formula, space group, case, functional, result
tetragonal Al2GaInN4, "P-42m, No. 111", pressure: 2.5 GPa, r2SCAN, relative volume change -1.275 %
rhombohedral CoKTe2, "R3m, No. 160", -, HSE06, formation energy -0.51 eV per atom